Calculations on the (001) face of SrI₂ (strontium iodide) (Pnma) (17.0 Å slab) with PBE0@PBE yield an electron affinity of 2.41 eV.
Calculations on Al₄PAsSb₂(112̄0) surface (R3m) (10.5 Å slab) with PBE yield an electron affinity of 4.41 eV.
Calculations on half-Heusler LuPtBi(110) surface (9.2 Å slab) with LDA yield an electron affinity of 3.94 eV.
Calculations on the (001) face of stishovite (SiO₂) (P4₂/mnm) (4.0 Å slab) with r2SCAN+D4 yield an electron affinity of 4.79 eV. When SiO2 (phase not stated) is measured, the electron affinity is 0.9 eV.